DFT results

KLi2Sb (space group Fm-3m) by PBEsol -> ρ 3.204 g/cm3, mean nearest-neighbour (NN) spacing 3.087 angstrom, a-axis lattice constant 7.128 angstrom, ⟨dNN⟩ (K site, 8-fold coordination) 3.087 angstrom
HfNbSnC (space group P-3m1) by r2SCAN -> phonon contribution to the basal-plane electrical resistivity at 300 K 14.72 uOhm cm, phonon-induced electrical resistivity in the c direction at 300 K 66.90 uOhm cm, dimensionless electron–phonon coupling λel-ph 0.414, electronic mean free path ℓ at 300 K 8.579 nm
ZrNbN2 (space group Pmmn) by r2SCAN -> computed energy band gap 0.00 eV
CsNaZn2Sb2 (space group P-3m1) by PBEsol -> lowest optical phonon frequency at Γ (imaginary shown as negative) 41.94 cm-1
InGa3Al4As8 (space group R3m), keeping the InGa3Al4P8 lattice by r2SCAN -> mean nearest-neighbour (NN) spacing 2.377 angstrom, ⟨dNN⟩ (As site, 4-fold coordination) 2.393 angstrom
Ag5Sn (space group P-62m), (0001)-plane biaxial strain: -2% by r2SCAN -> lowest optical phonon frequency at Γ (imaginary shown as negative) 57.11 cm-1
RbCl2F (space group P4/mmm), [100] axis strained uniaxially by +1% by PET-MAD-S 1.6 (machine-learned potential) -> volume 27.0 Å³ per atom
Pd2In3 (space group P-3m1), (0001)-plane biaxial strain: -2.4% by HSE06 (remark: doubtful: the k-mesh, or the interpolation on it, may be too coarse; without LO-TO splitting) -> ω_max(Γ) 183 cm-1
zinc(II) oxide (space group P3m1) by PBEsol -> lowest optical phonon frequency at Γ (imaginary shown as negative) 37.22 cm-1
Hf2TiRu3Fe3Ge3 (space group Imm2) by optB86b-vdW (remark: doubtful: it includes the strain energy of another functional's geometry) -> formation energy per atom -0.52 eV/atom
Pb5CdSe3Te3 (space group P3m1) by HSE06 -> computed energy band gap 0.98 eV
BiTeF (space group P3m1), [11-20] axis strained uniaxially by +1.6% by r2SCAN+D3(BJ) (remark: without LO-TO splitting) -> ω_max(Γ) 178 cm-1
MgZr2Au3 (space group P4/mmm), keeping the MgTi2Au3 lattice by HSE06 -> computed energy band gap 0.00 eV
Ag2In2SeS3 (space group Pm) by PET-OMat-S (machine-learned potential) -> K0 34 GPa
ScZrV2As2 (space group I4mm) by HSE12s -> computed energy band gap 0.00 eV
Ti3W (space group Amm2) by SCAN -> computed energy band gap 0.00 eV
Ag2LiRhH6 (space group P-3m1) by optB88-vdW -> electron band mass 0.50 m0
Hf2InN (space group P63/mmc) by r2SCAN+rVV10 -> formation energy per atom -1.19 eV/atom
NbW2Au3 (space group P4/mmm) by PET-OMat-S (machine-learned potential) -> second-order elastic constant C44 113.9 GPa, Poisson's ratio (Voigt–Reuss–Hill average) 0.362, longitudinal sound velocity vl (polycrystalline) 4.103 km/s, polycrystalline transverse sound velocity 1.910 km/s, Debye temperature from elastic constants 249.1 K
calcium metatantalate (space group P4/mmm) by WC -> computed energy band gap 2.04 eV [expt.: CaTa2O6 (phase not stated): band gap 4.0 eV]
KH2SI (space group Pmma) by r2SCAN -> computed minimum vertical band gap 4.471 eV
Hg4SSe2Te (space group C2/m) by PBEsol -> K0 66 GPa
In4AuAs5 (space group Imm2) by MACE-MPA-0 (machine-learned potential) -> volume 28.9 Å³ per atom
MoZn6 (space group Fm-3m) by HSE06 -> electronic DOS in a window of about ±0.2 eV centered on the Fermi energy 0.499 states/eV per atom
Pb2SeS (space group C2/m) by PET-OMat-S (machine-learned potential) -> formation energy per atom -0.55 eV/atom
Cd2SnGeP4 (space group I-4), +3.6% biaxial strain in the (100) plane, other dimensions held by PBEsol -> lowest optical phonon frequency at Γ (imaginary shown as negative) 62.61 cm-1
HfSeTe (space group P3m1) by rVV10 -> volume 28.4 Å³ per atom
LiSr2AgO4 (space group P4/mmm), -3% uniaxial strain along [001] by rVV10 -> strain energy Es 6.339 meV per atom, longitudinal stress in uniaxial tension (+) or compression (−) -4.820 GPa
Na2GeMoN4 (space group I-4), +1.6% axial strain along [001] at fixed cross-section by PBEsol (remark: without LO-TO splitting) -> ω_max(Γ) 954 cm-1
HfSiC2 (space group Pmc21) by B3LYP -> computed minimum vertical band gap 1.621 eV
Ga2SeTeS (space group Cc) by PBEsol (remark: doubtful) -> orientationally averaged electronic relative permittivity εr,∞ 8.826, directionally averaged long-wavelength refractive index 2.971
monoclinic silver(I) carbonate, sheared by +2.25% between the [001] and [010] axes by HSE06 -> computed energy band gap 2.06 eV [expt.: unstrained Ag2CO3 (monoclinic, P21/m): band gap 2.5 eV]